First-principles data

Calculations on the (11-20) facet of ordered Mg0.5Zn0.5O (R3m) (4.9 Å slab) with PET-OMat-S+D3(BJ) (machine-learned potential) yield a surface formation energy of 1.46 J/m^2.
Calculations on the (0 0 1) facet of rock-salt ZnO (4.3 Å slab) with rSCAN (remark: doubtful: it includes the strain energy of another functional's geometry) yield a surface formation energy of 0.85 J/m^2.
With PET-OMat-S (machine-learned potential), we obtain for the (1 1 0) facet of MoRuSi (F-43m) (8.1 Å slab) a surface formation energy of 2.29 J/m^2.
With PET-OMat-S (machine-learned potential), we obtain for the (11-20) facet of MgHg2S3 (P3m1) (8.2 Å slab) a surface formation energy of 0.27 J/m^2.
Calculations on the (1 1 1) facet of Pd (Fm-3m) (17.9 Å slab) with WC (remark: doubtful: it includes the strain energy of another functional's geometry) yield a surface formation energy of 1.74 J/m^2. Measurements on Pd (fcc, Fm-3m) find a mean surface energy of 2.1 J/m².
With PBEsol, we obtain for the (0 1 0) facet of wolframite InTaO4 (P2/c) (5.8 Å slab) a surface formation energy of 0.85 J/m^2.
Calculations on the (100) surface of NaN3 (C2/m) (14.8 Å film) with optB86b-vdW (remark: doubtful: it includes the strain energy of another functional's geometry) yield a surface formation energy of 0.29 J/m^2.
Calculations on the (1 0 1) facet of Sr2Cu6P5 (I4/mmm) (8.1 Å slab) with PET-OMAD-S (machine-learned potential) yield a surface formation energy of 0.88 J/m^2.
Calculations on the (1 1 1) facet of pyrite-type MgTe2 (12.3 Å slab) with PBE+D3(BJ) (remark: doubtful: it includes the strain energy of another functional's geometry) yield a surface formation energy of 1.01 J/m^2.
Calculations on the (110) surface of chalcopyrite AgInSe2 (I-42d) (8.8 Å film) with PET-OMat-S (machine-learned potential) yield a surface formation energy of 0.26 J/m^2.
Calculations on the (100) surface of PtPdGeSi (Pmn21) (3.6 Å film) with PBE (remark: doubtful: it includes the strain energy of another functional's geometry) yield a surface formation energy of 0.92 J/m^2.
With PBEsol, we obtain for the (110) surface of SnPtTe4 (Imma) (8.5 Å film) a surface formation energy of 0.32 J/m^2.
Calculations on the (0 0 1) facet of PdNiSi2 (P21/m) (11.8 Å slab) with PBEsol (remark: doubtful: it includes the strain energy of another functional's geometry) yield a surface formation energy of 2.04 J/m^2.
With PBE, we obtain for the (11-20) surface of Cu2InGaO4 (P-3m1) (4.8 Å film) a surface formation energy of 0.78 J/m^2.
Calculations on the (0001) facet of D019 Ti3Ga (16.1 Å slab) with r²SCAN yield a surface formation energy of 2.12 J/m^2.
With r²SCAN, we obtain for the (0 0 1) facet of TiGeSi (C2/c) (4.3 Å slab) a surface formation energy of 1.61 J/m^2.